BLYP run on ScAl₃C₃ (P6₃/mmc, #194) finished: minimum optical phonon frequency ω_min at the Γ point (imaginary modes negative) = 60.60 1/cm
SevenNet-0 (machine-learned potential) run on Fe₄Ni (R-3m, #166) finished: formation enthalpy = 0.01 eV atom⁻¹
r²SCAN run on GaSb (Fm-3m) finished: cell volume per atom = 23.7 Å3/atom
r²SCAN run on Fe3AlB6O15 (R3) finished: calculated E_CBM − E_VBM over the mesh k-points only (may exceed the true Eg, taken as 0 if below 0.1 eV) = 1.54 eV
PET-OMat-S (machine-learned potential) run on HfTi₃Si₄ (Pm, #6), -3% uniaxial strain along [100] finished: total energy per atom referenced to zero strain = 12.43 meV atom⁻¹, uniaxial stress (tension positive) = -8.605 GPa
GGA-PBE run on Ni4GeSi (Pmmn), -0.8% uniaxial strain along [010] finished: longest Ni–neighbour distance in the first coordination sphere = 2.726 angstrom, average Poisson strain = 0.168 %
DFT-LDA run on Bi₂Se₂Te, sheet, +1% biaxial strain in its plane (remark: without LO-TO splitting) finished: highest phonon wavenumber at q = 0 (without LO–TO splitting) = 172 1/cm
PW91 run on K2NiF4-type La₂CoO₄, +2% uniaxial strain along [100] finished: net spin moment = 0.30 μ_B/atom
GGA-PBEsol run on Ti7NiSi8 (Pm), +1.2% biaxial strain in the (001) plane finished: DOS within ~0.4 eV of EF = 0.607 states/eV per atom, total energy per atom referenced to zero strain = 3.176 meV atom⁻¹, average in-plane stress (σxx + σyy)/2 (tensile > 0) = 2.723 GPa
GGA-PBE run on Sb₄Ga₂PNAs₄ (C222, #21) finished: DOS within ~0.4 eV of EF = 0.443 states/eV per atom
HSE06@PBE run on MgGeO₂ (Pnma, #62) finished: calculated bandgap = 1.96 eV
GGA-PBE run on L10 NiCu, -0.8% biaxial strain in the (001) plane finished: average Fermi velocity = 3.023 10⁵ m/s
r²SCAN run on CaHgBi (F-43m, #216), on the lattice of CaAuBi finished: calculated bandgap = 0.00 eV
PBE+D3(BJ) run on InVTe4 (P2/m), +0.75% biaxial strain in the (001) plane finished: cell volume per atom = 27.4 Å3/atom
DFT-LDA run on germanium(II) sulfide (GeS) (R3m, #160), +1.5% biaxial strain in the (0001) plane finished: unit-cell parameter a = 3.793 angstrom, cell length c = 9.212 angstrom, crystallographic density Dx = 4.544 g/cc, mean NN distance = 2.571 angstrom, shortest bond length from S to its first coordination sphere = 2.571 angstrom, longest S–neighbour distance in the first coordination sphere = 2.787 angstrom [measured: unstrained GeS (amorphous): density = 3.31 g/cm³]
GLLB-SC run on GaAlN₂ (Cm, #8), -2.4% biaxial strain in the (100) plane finished: harmonic mean of the directional hole effective masses = 0.763 m0